Relaxed structures from a DFT study of these cases:
- the reaction Ti* + Htfac(g) → Ti(tfac)* + H* (on O) (tfac = trifluoroacetylacetonate) at a top Ti atom (originally bonded to 5 O) on bare anatase TiO2(101)
- a top Ti atom (originally bonded to 5 O) carrying 1 tfac (the surface has 1 H on its O atoms; tfac = trifluoroacetylacetonate) on bare anatase TiO2(101)

They can include metastable forms and reference structures, such as a clean host or a free molecule. Learned potentials proposed many of the starting structures, and made any amorphous part.

A slab (C5F3H5O130Ti64), relaxed in r2SCAN+rVV10 with the first 48 atoms held:
207
Lattice="12.7285 0 0 -3.7716 12.1569 0 0 0 32.5" pbc="T T F"
O 11.499 0.903 6
O 6.255 2.423 6
O 1.01 3.942 6
O 8.494 5.462 6
O 3.249 6.982 6
O -1.995 8.501 6
O 5.488 10.021 6
O 0.244 11.54 6
O 8.688 0.63 6.66
O 3.443 2.15 6.66
O 10.927 3.67 6.66
O 5.682 5.189 6.66
O 0.438 6.709 6.66
O 7.922 8.229 6.66
O 2.677 9.748 6.66
O -2.568 11.268 6.66
Ti 2.732 0.33 6.878
Ti 10.216 1.849 6.878
Ti 4.971 3.369 6.878
Ti -0.273 4.889 6.878
Ti 7.211 6.408 6.878
Ti 1.966 7.928 6.878
Ti 9.45 9.448 6.878
Ti 4.205 10.967 6.878
Ti 12.449 0.203 7.408
O 1.151 1.494 7.402
Ti 7.205 1.722 7.408
O 8.635 3.014 7.402
Ti 1.96 3.242 7.408
O 3.39 4.533 7.402
Ti 9.444 4.762 7.408
O -1.854 6.053 7.402
Ti 4.199 6.281 7.408
O 5.63 7.573 7.402
Ti -1.045 7.801 7.408
O 0.385 9.092 7.402
Ti 6.439 9.32 7.408
O 7.869 10.612 7.402
Ti 1.194 10.84 7.408
O 2.624 12.132 7.402
O 10.98 1.286 8.378
O 5.735 2.806 8.378
O 0.491 4.326 8.378
O 7.974 5.845 8.378
O 2.73 7.365 8.378
O -2.515 8.884 8.378
O 4.969 10.404 8.378
O -0.276 11.924 8.378
O 2.302 2.99 9.447
O 4.537 6.029 9.447
O 6.778 9.074 9.449
O -3.709 12.111 9.447
O 7.553 1.465 9.468
O 9.789 4.506 9.451
O -0.698 7.549 9.451
O 1.546 10.583 9.459
Ti 11.378 0.992 10.318
Ti 6.174 2.481 10.316
Ti 0.894 4.025 10.32
Ti 8.378 5.542 10.321
Ti 3.132 7.062 10.321
Ti -2.11 8.588 10.323
Ti 5.374 10.116 10.318
Ti 0.13 11.633 10.303
O 4.705 1.219 10.382
O -0.551 2.748 10.378
O 6.94 4.259 10.382
O 1.689 5.787 10.379
O 9.177 7.304 10.379
O 3.928 8.827 10.376
O -1.306 10.344 10.382
O 6.171 11.863 10.389
O 2.379 0.593 10.916
O 9.859 2.112 10.948
O 4.61 3.633 10.92
O -0.632 5.154 10.94
O 6.85 6.671 10.911
O 1.61 8.192 10.949
O 9.092 9.713 10.919
Ti 3.196 2.349 10.986
Ti 10.667 3.863 10.995
Ti 5.423 5.365 10.98
Ti 0.175 6.899 10.993
Ti 7.665 8.411 10.98
Ti 2.434 9.926 11
O 3.849 11.227 10.953
Ti -2.823 11.461 10.982
Ti 8.444 0.811 11.076
O 12.233 0.36 11.841
O 1.749 3.399 11.839
O 9.233 4.918 11.844
O 3.989 6.446 11.844
O -1.255 7.958 11.844
O 6.214 9.479 11.849
O 0.992 10.996 11.848
O 6.991 1.875 11.861
O 3.516 2.091 12.947
O 5.76 5.142 12.937
O 7.985 8.172 12.929
O -2.494 11.22 12.94
O 8.765 0.561 13.005
O 11.004 3.611 12.964
O 0.519 6.658 12.967
O 2.773 9.684 13.01
Ti 1.3 10.775 13.741
Ti 12.556 0.127 13.792
Ti 7.382 1.589 13.823
Ti 2.081 3.147 13.801
Ti 9.569 4.661 13.815
Ti 4.314 6.178 13.801
Ti -0.917 7.717 13.817
Ti 6.554 9.264 13.788
O 5.909 0.328 13.885
O 0.647 1.868 13.86
O 8.151 3.365 13.873
O 2.883 4.907 13.857
O 10.391 6.413 13.864
O 5.115 7.949 13.901
O -0.106 9.465 13.86
O 7.363 10.984 13.894
O 5.81 2.749 14.382
O 0.57 4.27 14.421
Ti 6.613 4.478 14.449
O 8.054 5.781 14.394
Ti 8.858 7.53 14.435
O -2.439 8.83 14.378
O -0.193 11.87 14.413
O 11.066 1.231 14.45
Ti 4.389 1.482 14.478
Ti -0.873 2.988 14.496
Ti 1.359 6.022 14.495
O 2.816 7.297 14.475
Ti 3.635 9.032 14.549
O 5.058 10.328 14.53
Ti -1.638 10.589 14.459
Ti 5.888 12.082 14.713
O 2.963 2.507 15.334
O 5.191 5.511 15.321
O 7.456 8.586 15.305
O -3.041 11.639 15.325
O 8.184 0.996 15.403
O 10.438 4.027 15.36
O -0.037 7.092 15.366
O 2.147 10.121 15.376
O 4.804 1.218 16.423
O -0.466 2.73 16.436
O 7.004 4.195 16.397
O 1.728 5.709 16.439
O 9.247 7.266 16.379
O -1.277 10.261 16.397
O 6.254 11.882 16.532
O 3.879 8.775 16.597
Ti 2.427 9.939 17.192
O 1.876 0.98 17.341
Ti 5.505 5.243 17.344
O 6.285 7.062 17.272
Ti 7.777 8.437 17.282
O 8.574 10.121 17.346
Ti -2.744 11.414 17.335
Ti 8.607 0.707 17.426
Ti 3.299 2.234 17.378
O 9.366 2.491 17.441
Ti 10.782 3.792 17.404
O 4.097 3.991 17.355
O -1.155 5.546 17.402
Ti 0.277 6.819 17.414
O 3.345 11.591 17.424
O 1.103 8.568 17.487
Ti 5.557 0.647 17.936
Ti 0.291 2.151 17.937
Ti 7.768 3.643 17.904
Ti 2.506 5.152 17.931
Ti 9.963 6.715 17.901
Ti -0.528 9.74 17.911
Ti 4.912 8.086 17.995
O 6.245 9.451 17.968
O 0.987 10.991 17.989
O 12.338 0.36 18.131
O 9.281 4.89 18.135
O 4.029 6.348 18.124
O -1.219 7.915 18.145
O 7.062 1.848 18.15
O 1.837 3.335 18.183
Ti 7.085 11.212 18.395
O 8.677 7.695 18.739
O 4.233 1.551 18.801
O 11.743 3.107 18.814
O 6.473 4.611 18.764
O 1.232 6.105 18.819
O -1.805 10.694 18.777
O 9.421 0.039 18.923
O 3.46 9.326 19.078
O 5.544 7.76 19.89
O 7.699 10.631 20.012
H 8.539 10.155 20.06
F 2.488 11.893 20.147
C 3.573 9.755 20.293
F 1.259 10.136 20.582
C 2.46 10.686 20.788
C 5.519 8.422 20.952
C 4.544 9.427 21.196
H 7.135 7.262 21.698
C 6.525 8.107 22.004
H 7.155 8.991 22.137
F 2.56 10.965 22.085
H 4.536 9.904 22.162
H 6.036 7.907 22.959
